Calculated properties

compound, symmetry, system, method, remark, result
AlBN2, P3m1, "(11-20) surface, 12.8 Å film", HSE06@PBE, -, calculated smallest direct gap 3.089 eV
TaWS₂Se₂, P3m1, "neutral tungsten vacancy, 24-atom cell, from the pure elements", r²SCAN+rVV10, doubtful: it includes the strain energy of another functional's geometry, formation energy 5.33 eV
strontium (Sr), -, "(311) slab, about 8 Å thick, with Ca for the outermost Sr", LDA, -, work function 2.70 eV
CaAg(001) surface, Cmcm, 9.1 Å film, PBEsol, -, density of states within about 0.2 eV of the Fermi level 0.564 states/eV per atom